Calculated properties

## Mg3Cd3Zn2S8 [P-4], neutral Zn vacancy (site 1 of 2), 32-atom cell, from the pure elements
MACE-MPA-0 (machine-learned potential) results
E_form: 3.4 eV

## ReAl₁₂ (001) [Im-3, #204], 3.7 Å thin film
PBEsol results
surface energy per unit area: 1.4 J/m²

## Sr₂Au₃Ga [Pmm2, #25], Vac(Au)× defect (next to 3 Au), vs. pure elements, 24 atoms/cell
r²SCAN+SOC results
remark: doubtful: it includes the strain energy of another functional's geometry
E_form: 1.2 eV

## Ca₂SnO₄ [Pbam, #55], Au(Sn) defect, 1 out of 4
r²SCAN+D3(BJ)-ATM results
substitution energy E_sub: 6.0 eV